First-principles data

- SrCaRh2O2 [Pmmm], 2 + 2 superlattice: r²SCAN average volume per atom 16.7 Å^3/atom
- TaNbFe4Pt2 [P4/mmm], 1 + 1 superlattice: LDA magnetic moment per atom 0.65 μB per atom
- TiHfCN [C2/m]: HISS theoretical energy band gap 0.00 eV
- Mg2Pt2AlGa [P-6m2], 1 + 1 superlattice: GGA-PBEsol ΔE_f -0.73 eV atom⁻¹
- CrCo2In Heusler alloy: PBEsol+DMFT maximum long-time d-shell magnetic moment in the paramagnetic phase 2.993 Bohr magnetons, largest instantaneous d-electron local moment 3.372 Bohr magnetons
- TaNbMn2Ni4 [P4/mmm], 1 + 1 superlattice: GGA-PBEsol ΔE_f -0.20 eV atom⁻¹
- NiCo3Al2 [P4/mmm]: PET-OMat-S (machine-learned potential) elastic tensor component C44 142.2 GPa, maximum zone-centre vibrational frequency of the computational cell 370.9 cm⁻¹, Poisson's ratio (Hill) 0.293, isotropic aggregate V_P 6.380 km s⁻¹, polycrystalline transverse sound velocity 3.452 km s⁻¹, elastic-constant Debye temperature T_D 509.4 K
- W2RhCo [P4/mmm]: SevenNet-l3i5 (machine-learned potential) elastic tensor component C44 133.1 GPa, Poisson's ratio (Hill) 0.393, isotropic aggregate V_P 5.228 km s⁻¹, polycrystalline transverse sound velocity 2.197 km s⁻¹, elastic-constant Debye temperature T_D 307.3 K
- Pt2NiGa [I4/mmm]: PBEsol+SOC D(E) averaged from about 0.4 eV below to about 0.4 eV above E_F 0.979 states/eV per atom, highest spin magnetic moment among all atomic sites 0.211 Bohr magnetons, maximum absolute local orbital moment 0.017 Bohr magnetons
- BiSbO4 [I41/a]: HSE06 ΔE_f -1.26 eV atom⁻¹
- Sc6Ru4FeCo [P4/mmm], 1 + 1 superlattice: HISS magnetic moment per atom 0.22 μB per atom
- YLu [P-6m2], 1 + 1 superlattice: r²SCAN theoretical energy band gap 0.00 eV